Computed values

- MoReS₄, two-dimensional (2D) nanosheet, biaxial strain ε_∥ = +2%: PET-OMAD-S (machine-learned potential) minimum optical phonon frequency ω_min at the Γ point (imaginary modes negative) 100.3 cm-1
- Co₃PtSi₄ in R3, strained +2.4% in shear between [0001] and [1-100]: RPBE DOS near E_F (about ±0.2 eV) 0.431 states/eV per atom
- PbRuO₃ in Pm-3m, 7.5 GPa: DFT (PBE) mean atomic volume 12 Å³ per atom
- Al₂AsP in P3m1, P3m1 ordering, 17% unlike pairs: PET-OMat-S (machine-learned potential) ΔH_f -0.5 eV/atom